1. CoPdTi4 (P4/mmm): PBEsol C13 139.7 GPa, C33 179.8 GPa, C44 84.83 GPa, maximum site-projected spin moment 0.478 Bohr magnetons, Poisson's ratio (Hill) 0.334, longitudinal wave speed cL in a polycrystal 5.904 km/s
2. Br6Ca6O2S (P-31m), constrained to the Ca6SO2Cl6 lattice: r2SCAN+D3(BJ) C13 36.98 GPa, C33 88.08 GPa, C44 24.05 GPa, Poisson's ratio (Hill) 0.300
3. CaSn2Te3 (P-3m1): PBEsol C13 34.75 GPa, C33 67.55 GPa, C44 41.81 GPa, Poisson's ratio (Hill) 0.254, longitudinal wave speed cL in a polycrystal 3.708 km/s, isotropic aggregate VS 2.130 km/s
4. Mg2Hg2SSe3 (P3m1): r2SCAN C13 36.32 GPa, C33 84.07 GPa, C44 12.95 GPa, Poisson's ratio (Hill) 0.364, longitudinal wave speed cL in a polycrystal 3.619 km/s, isotropic aggregate VS 1.671 km/s